At the AM05 level, Ba2SrNBi (P4/mmm) shows a bulk modulus K of 40 GPa.